According to optB88-vdW//rev-vdW-DF2, atomic H on CO-precovered Rh(111) (9.9 CO/nm²) (1.01 nm² cell) (remark: the same calculation in rev-vdW-DF2 missed its lab check on clean surfaces) has an energy of formation from H$_2$(g) of -0.28 eV and a weakening of adsorption relative to the clean surface (positive if weaker) of 0.18 eV.
At the RPBE//rev-vdW-DF2 level, Ru(10$\bar{1}$5) with adsorbed CH$_3$CNHC (remark: the same calculation in rev-vdW-DF2 missed its lab check) shows a formation energy referenced to gas-phase CH$_4$, NH$_3$ and H$_2$ of 3.57 eV.
According to r2SCAN+rVV10//rev-vdW-DF2, PH$_2$ adsorbed on the Si-terminated Mo$_3$Si(110) surface (remark: the same calculation in rev-vdW-DF2 missed its lab check) has a formation energy referenced to gas-phase PH$_3$ and H$_2$ of -1.08 eV.
According to optB88-vdW//rev-vdW-DF2, MoO(OH)Br$_2$* on the Si-terminated hexagonal MoSi$_2$(10$\bar{1}$1) surface (remark: the same calculation in rev-vdW-DF2 missed its lab check) has a formation energy w.r.t. Mo(s) + HBr(g) + H$_2$O(g) + H$_2$(g) of -4.15 eV.
At the optB88-vdW//rev-vdW-DF2 level, adsorbed PtCl(CO)$_2$ on the Si-terminated (011) facet of PtSi (axes chosen so that b < a < c) (remark: the same calculation in rev-vdW-DF2 missed its lab check; a bond is so stretched that an adsorbate may be little more than its pieces; some starts fell apart, so it may be short-lived) shows a formation energy relative to Pt(s), CH$_4$(g), H$_2$O(g), HCl(g) and H$_2$(g) of 2.62 eV.
At the optB88-vdW//rev-vdW-DF2 level, Pt(111) with adsorbed BHF (remark: the same calculation in rev-vdW-DF2 missed its lab check) shows a formation energy referenced to gas-phase BH$_3$, HF and H$_2$ of -2.60 eV.
At the optB88-vdW//rev-vdW-DF2 level, CH$_3$C(CH)NC on Co/Si-terminated CoSi(100) (remark: the same calculation in rev-vdW-DF2 missed its lab check) shows a formation energy referenced to gas-phase CH$_4$, NH$_3$ and H$_2$ of 4.62 eV.
According to DD-PBE0, N on O's site in amorphous In-Ga-Zn oxide (In:Ga:Zn = 1:1:2) (at an O site originally bonded to Zn at 1.98 Å, In at 2.11 Å, Zn at 2.13 Å, In at 2.21 Å, Fermi level at the conduction band minimum, against ½N2 and ½O2) (remark: a learned potential made the glass; not checked against measurements, and a related check on crystals missed; one site in one model) has a formation energy in charge state +1 of 5.90 eV and a formation energy in charge state -1 of 3.32 eV.
According to r2SCAN+rVV10//rev-vdW-DF2, TiHBr$_3$ adsorbed on the Al-terminated Al$_3$Ti(110) surface (remark: the same calculation in rev-vdW-DF2 missed its lab check) has a formation energy w.r.t. Ti(s) + HBr(g) + H$_2$(g) of -6.35 eV.
According to rev-vdW-DF2, Ta(NH$_2$)(HI)I$_4$(ads) on nitrogen-terminated ε-TaN(10$\bar{1}$1) (remark: this method missed its lab check; some starts fell apart, so it may be short-lived) has a formation energy w.r.t. Ta(s) + HI(g) + NH$_3$(g) + H$_2$(g) of -6.33 eV.
At the HSE level, F_i defect in amorphous Ga-Zn oxide, cation ratio Ga:Zn = 2:1 (at a site where it rests at charge -1 as a fluoride ion, with F bonded to Ga at 1.83 Å, Zn at 2.28 Å, Fermi level at the conduction band minimum, against ½F2) (remark: a learned potential made the glass; not checked against measurements; one site in one model) shows a formation energy in charge state -1 of -3.78 eV.
According to optB88-vdW//rev-vdW-DF2, CH2 adsorbed on Ir(111) precovered with 7.8 CO per nm² (1.03 nm² cell) (remark: the same calculation in rev-vdW-DF2 missed its lab check on clean surfaces; the layer rearranges into a higher form than its reference, and a lower one may exist) has a formation energy referenced to gas-phase CH$_4$ and H$_2$ of 1.10 eV.
According to HISS, an interstitial O2 molecule in amorphous In-Ga-Zn oxide (In:Ga:Zn = 2:1:3) (at a site beside a void where it rests at charge 0 as a triplet O2 molecule, with O bonded to Zn at 2.29 Å, and O bonded to In at 2.55 Å, Fermi level at the conduction band minimum, against O2 gas) (remark: a learned potential made the glass; not checked against measurements, and a related check on crystals missed; without dispersion; one site in one model; includes a lasting rearrangement of the glass) has a formation energy in charge state -2 of -0.68 eV.
According to r2SCAN+rVV10//rev-vdW-DF2, Mo(111) with adsorbed CH$_2$C(C)CH$_2$ (remark: the same calculation in rev-vdW-DF2 missed its lab check) has a formation energy referenced to gas-phase CH$_4$ and H$_2$ of 3.21 eV.
According to HSE, F_i defect in amorphous In-Zn oxide, cation ratio In:Zn = 5:1 (at a site where it rests at charge -1 as a fluoride ion, with F bonded to Zn at 2.01 Å, In at 2.14 Å, Fermi level at the conduction band minimum, against ½F2) (remark: a learned potential made the glass; not checked against measurements; one site in one model) has a formation energy in charge state -1 of -2.46 eV.
According to RPBE//rev-vdW-DF2, CH3CH2CH2CH2 adsorbed on Si-terminated ZrSi2(021) (axes c < a < b) (remark: the same calculation in rev-vdW-DF2 missed its lab check) has a formation energy referenced to gas-phase CH$_4$ and H$_2$ of 2.72 eV.